According to r²SCAN+rVV10, ZnHoCsSe3 [Cmcm, #63] (for T = 300 K) has a median group velocity vg of the heat carriers in the direction of maximum thermal conductivity of 1.3 km s⁻¹ and a median heat-carrier lifetime in the most thermally conductive direction of 11 ps.

At the DFT-r2SCAN level, α-Mg2SiO4 (for T = 600 K) shows a median heat-carrier speed in the least thermally conductive direction of 3.6 km s⁻¹ and a median lifetime of the phonons responsible for heat conduction along the hardest heat-flow direction of 3.1 ps.

At the r²SCAN+rVV10 level, GeAsP [C2, #5] (for T = 600 K) shows a median heat-carrier speed in the least thermally conductive direction of 1.1 km s⁻¹ and a median lifetime of the phonons responsible for heat conduction along the hardest heat-flow direction of 32 ps.

At the DFT-r2SCAN level, CuWO3F2 [P21/m] (at 300 K) shows a median heat-carrier speed in the least thermally conductive direction of 1.5 km s⁻¹ and a median lifetime of the phonons responsible for heat conduction along the hardest heat-flow direction of 2.7 ps.

At the DFT-r2SCAN level, Bi2YbO4I [P4/mmm, #123] (for T = 600 K) shows a median group velocity vg of the heat carriers in the direction of maximum thermal conductivity of 1.7 km s⁻¹ and a median heat-carrier lifetime in the most thermally conductive direction of 4.2 ps.

At the r²SCAN+rVV10 level, Au2SeS [Cm, #8] (for T = 300 K) shows a median heat-carrier speed in the least thermally conductive direction of 0.68 km s⁻¹ and a median lifetime of the phonons responsible for heat conduction along the hardest heat-flow direction of 36 ps.

At the r²SCAN+rVV10 level, Se2S [C2, #5] (for T = 300 K) shows a median group velocity vg of the heat carriers in the direction of maximum thermal conductivity of 1.8 km s⁻¹ and a median heat-carrier lifetime in the most thermally conductive direction of 5.0 ps.

At the DFT-r2SCAN level, CuCaN [P42/mmc, #131] (for T = 300 K) shows a median group velocity vg of the heat carriers in the direction of maximum thermal conductivity of 2.6 km s⁻¹ and a median heat-carrier lifetime in the most thermally conductive direction of 4.9 ps.